With r2SCAN, we obtain for Ca3IrIn (Fmmm) a mean Bader atomic volume of calcium of 15.7 Å3, a mean Bader atomic volume of iridium of 39.3 Å3 and a mean Bader atomic volume of indium of 46.8 Å3.
With r2SCAN, we obtain for MgAu2Zn3 (Immm) a mean Bader atomic volume of magnesium of 6.0 Å3, a mean Bader atomic volume of gold of 25.5 Å3 and a mean Bader atomic volume of zinc of 14.8 Å3.
Calculations on KCr3Se3 (P63/m) with r2SCAN yield a mean Bader atomic volume of potassium of 21.8 Å3, a mean Bader atomic volume of chromium of 13.3 Å3 and a mean Bader atomic volume of selenium of 33.3 Å3.
With r2SCAN+rVV10, we obtain for Li3Pb2PaSe6 (C2/m) a mean Bader atomic volume of lithium of 4.2 Å3, a mean Bader atomic volume of lead of 24.7 Å3, a mean Bader atomic volume of protactinium of 20.0 Å3 and a mean Bader atomic volume of selenium of 35.5 Å3.
With r2SCAN+rVV10, we obtain for KTa2Cl11 (P-1) a mean Bader atomic volume of potassium of 20.9 Å3, a mean Bader atomic volume of tantalum of 10.9 Å3 and a mean Bader atomic volume of chlorine of 30.0 Å3.
With r2SCAN, we obtain for V4MoIr5 (P4/mmm) a mean Bader atomic volume of vanadium of 9.1 Å3, a mean Bader atomic volume of molybdenum of 12.7 Å3 and a mean Bader atomic volume of iridium of 18.1 Å3.
With r2SCAN, we obtain for La5RuPt2 (C2/m) a mean Bader atomic volume of lanthanum of 31.7 Å3, a mean Bader atomic volume of ruthenium of 31.8 Å3 and a mean Bader atomic volume of platinum of 34.9 Å3.
With r2SCAN, we obtain for Sc2Au2Zn15 (R-3m) a mean Bader atomic volume of scandium of 12.7 Å3, a mean Bader atomic volume of gold of 21.6 Å3 and a mean Bader atomic volume of zinc of 14.8 Å3.
Calculations on wurtzite-stannite Cu2HgSiSe4 with r2SCAN yield a mean Bader atomic volume of copper of 15.3 Å3, a mean Bader atomic volume of mercury of 25.7 Å3, a mean Bader atomic volume of silicon of 9.4 Å3 and a mean Bader atomic volume of selenium of 28.7 Å3.
Calculations on Sr2CoPtO6 (P21/c) with r2SCAN+U yield a mean Bader atomic volume of strontium of 15.4 Å3, a mean Bader atomic volume of cobalt of 7.5 Å3, a mean Bader atomic volume of platinum of 11.4 Å3 and a mean Bader atomic volume of oxygen of 12.0 Å3.
Calculations on Y3PdAg (P-1) with r2SCAN yield a mean Bader atomic volume of yttrium of 19.8 Å3, a mean Bader atomic volume of palladium of 33.0 Å3 and a mean Bader atomic volume of silver of 34.9 Å3.
With r2SCAN, we obtain for Ti2Co2Pt2ZnAl (P-4m2) a mean Bader atomic volume of titanium of 9.1 Å3, a mean Bader atomic volume of cobalt of 13.9 Å3, a mean Bader atomic volume of platinum of 23.6 Å3, a mean Bader atomic volume of zinc of 11.6 Å3 and a mean Bader atomic volume of aluminum of 5.9 Å3.
With r2SCAN, we obtain for La2Fe3B5 (C2) a mean Bader atomic volume of lanthanum of 21.1 Å3, a mean Bader atomic volume of iron of 11.8 Å3 and a mean Bader atomic volume of boron of 10.5 Å3.
Calculations on Mo2O5 (dimolybdenum pentoxide) (Pmmn) with r2SCAN+U+rVV10 yield a mean Bader atomic volume of molybdenum of 10.2 Å3 and a mean Bader atomic volume of oxygen of 14.4 Å3.
Calculations on V3OF11 (P1) with r2SCAN+U+rVV10 yield a mean Bader atomic volume of vanadium of 6.6 Å3, a mean Bader atomic volume of oxygen of 13.2 Å3 and a mean Bader atomic volume of fluorine of 13.3 Å3.
With r2SCAN, we obtain for Sc2Pd2Ga3Ge (Cm) a mean Bader atomic volume of scandium of 11.6 Å3, a mean Bader atomic volume of palladium of 20.6 Å3, a mean Bader atomic volume of gallium of 16.8 Å3 and a mean Bader atomic volume of germanium of 19.1 Å3.
Calculations on NdPdSb (P63/mmc) with r2SCAN yield a mean Bader atomic volume of neodymium of 20.6 Å3, a mean Bader atomic volume of palladium of 23.3 Å3 and a mean Bader atomic volume of antimony of 29.3 Å3.
With r2SCAN, we obtain for Li2LaYSe4 (P2/m) a mean Bader atomic volume of lithium of 4.2 Å3, a mean Bader atomic volume of lanthanum of 21.4 Å3, a mean Bader atomic volume of yttrium of 15.3 Å3 and a mean Bader atomic volume of selenium of 38.1 Å3.
With r2SCAN+U, we obtain for AlVO3 (P21/m) a mean Bader atomic volume of aluminum of 3.3 Å3, a mean Bader atomic volume of vanadium of 9.0 Å3 and a mean Bader atomic volume of oxygen of 13.9 Å3.
With r2SCAN, we obtain for Zr2CuAl4 (Cmcm) a mean Bader atomic volume of zirconium of 16.3 Å3, a mean Bader atomic volume of copper of 23.3 Å3 and a mean Bader atomic volume of aluminum of 15.9 Å3.
With r2SCAN, we obtain for RhSbAs (P21/c) a mean Bader atomic volume of rhodium of 17.4 Å3, a mean Bader atomic volume of antimony of 22.4 Å3 and a mean Bader atomic volume of arsenic of 19.4 Å3.
Calculations on BaPt4Ge4 (I4/m) with r2SCAN yield a mean Bader atomic volume of barium of 27.4 Å3, a mean Bader atomic volume of platinum of 24.1 Å3 and a mean Bader atomic volume of germanium of 14.5 Å3.
Calculations on Gd2Ru3Ge5 (Ibam) with r2SCAN yield a mean Bader atomic volume of gadolinium of 17.0 Å3, a mean Bader atomic volume of ruthenium of 19.0 Å3 and a mean Bader atomic volume of germanium of 17.2 Å3.
Calculations on Mg6IrPt5 (P2/m) with r2SCAN yield a mean Bader atomic volume of magnesium of 5.0 Å3, a mean Bader atomic volume of iridium of 25.9 Å3 and a mean Bader atomic volume of platinum of 25.5 Å3.